Computed values

We ran r2SCAN+rVV10 on Ge5As4P25 (P1) and found that its volumetric mass density is 3.87 g/cm³, its energy above the lowest-energy combination of other phases is 65 meV per atom, its atomisation energy per atom is 3.51 eV/atom and its DOS at the Fermi level is 0.20 per eV per atom. We ran r2SCAN on trigonal BaSr7Ga4Nb4O24 (10-11) (P3m1, #156) (remark: perhaps lowered by a distortion) and found that its surface energy per unit area is 1.27 J/m². We ran r2SCAN+rVV10 on rhombohedral BiGeSe3 (R3m, #160) and found that its compression modulus is 39 GPa. We ran the bands' velocities (r2SCAN, with PBEsol's spin-orbit correction) on YTh2H6 (Immm) (spin-orbit: if heavy) and found that its plasma frequency (r2SCAN, with any SOC correction) is 3.50 eV. We ran Boltzmann equation in PET-MAD, on a structure that the potential relaxed and DFT didn't on orthorhombic NaBaBi (Pnma, #62) (temperature: 300) and found that its isotropic average of the lattice thermal conductivity κ_l at 300 K from MLP-based BTE calculations is 1.26 W/(m K), its lattice thermal conductivity along the most conductive direction at 300 K from the Boltzmann transport equation with a machine-learned potential is 1.41 W/(m K), its lattice thermal conductivity along the least conductive direction at 300 K (BTE, machine-learned potential) is 0.99 W/(m K), its ratio of maximum to minimum directional lattice thermal conductivity at 300 K from the Boltzmann transport equation with a machine learning interatomic potential is 1.42, its isotopically pure mean κ_L at 300 K (MLIP, BTE) is 1.27 W/(m K) and its average phonon linewidth as a percentage of frequency at 300 K from a BTE calculation with a machine learning potential (MLP) is 1.97 %. We ran r2SCAN+U on NiTiSi2O7 (P1) and found that its compression modulus is 166 GPa. We ran r2SCAN on monoclinic Tl2Ta4O11 (C2/c, #15) and found that its volumetric mass density is 10.06 g/cm³, its energy above the lowest-energy combination of other phases is 7 meV per atom and its atomisation energy per atom is 6.69 eV/atom. When the (01-12) surface of Nd3ON2 (P-3m1) is calculated with r2SCAN, the surface energy per unit area is 1.02 J/m².